{"compound": "Ru3Sb4", "space_group": "C2/m", "system": "+1.5% uniaxial strain along [010]", "method": "PET-OMAD-S (machine-learned potential)", "E_strained − E_unstrained [meV/atom]": 1.446, "uniaxial stress (tension positive) [GPa]": 1.609}
{"compound": "GeSi5N8", "space_group": "I-4", "system": "-1% biaxial strain in the (110) plane", "method": "SevenNet-l3i5+D3(BJ) (machine-learned potential)", "E_strained − E_unstrained [meV/atom]": 3.291, "mean biaxial stress (tension positive) [GPa]": -5.450}